First-principles data

the reaction BH3* + Cl* → BH2* + HCl* on Mo(110) precovered with 8.9 Cl per nm², 1.12 nm² cell by harmonic transition-state theory on RPBE//rev-vdW-DF2 (remark: the layer rearranges into a higher form than its reference, and a lower one may exist) => log10 of the site-normalized forward rate constant in s⁻¹ at unit coverages, 200 °C 6.0, log10 of the site-normalized forward rate constant in s⁻¹ at unit coverages, 300 °C 7.3, log10 of the site-normalized forward rate constant in s⁻¹ at unit coverages, 400 °C 8.3, log10 k_b (s⁻¹ per site, unit coverages) at 300 °C 1.1
the reaction Rh(Cp)* → Rh* + (Cp)* on Rh(211) by harmonic transition-state theory on r2SCAN+rVV10//rev-vdW-DF2 (remark: the same calculation in rev-vdW-DF2 missed its lab check on barriers; the slab's lower magnetic state isn't used) => log10 k_fwd (s⁻¹) at 200 °C 7.9, log10 k_fwd (s⁻¹) at 300 °C 8.7, log10 k_fwd (s⁻¹) at 400 °C 9.3, log10 k_b (s⁻¹ per site, unit coverages) at 300 °C 9.8
the reaction Ru(EtCp)* → Ru* + (EtCp)* on Ru(10-15) by harmonic transition-state theory on r2SCAN+rVV10//rev-vdW-DF2 (remark: the same calculation in rev-vdW-DF2 missed its lab check on barriers) => log10 k_fwd (s⁻¹) at 200 °C 1.5, log10 k_fwd (s⁻¹) at 300 °C 3.5, log10 k_fwd (s⁻¹) at 400 °C 4.9, log10 k_b (s⁻¹ per site, unit coverages) at 300 °C 7.2
loss of one Cl atom from adsorbed SiCl2 to the surface, forming SiCl* and Cl*, on Si-terminated MoSi2(112) in the tetragonal phase by harmonic transition-state theory on optB88-vdW//rev-vdW-DF2 (remark: the same calculation in rev-vdW-DF2 missed its lab check on barriers) => log10 k_fwd (s⁻¹) at 200 °C 9.1, log10 k_fwd (s⁻¹) at 300 °C 9.7, log10 k_fwd (s⁻¹) at 400 °C 10.1, log10 of the reactive uptake coefficient per gas-surface collision at T = 300 °C 0.0
reaction IrCp(CO)* → Ir(CO)* + (Cp)* on Ir(211) by harmonic transition-state theory on r2SCAN+rVV10//rev-vdW-DF2 (remark: the same calculation in rev-vdW-DF2 missed its lab check on barriers; no saddle, as the path falls straight to the products) => log10 k_fwd (s⁻¹) at 200 °C 9.3, log10 k_fwd (s⁻¹) at 300 °C 10.0, log10 k_fwd (s⁻¹) at 400 °C 10.4, log10 k_b (s⁻¹ per site, unit coverages) at 300 °C 5.8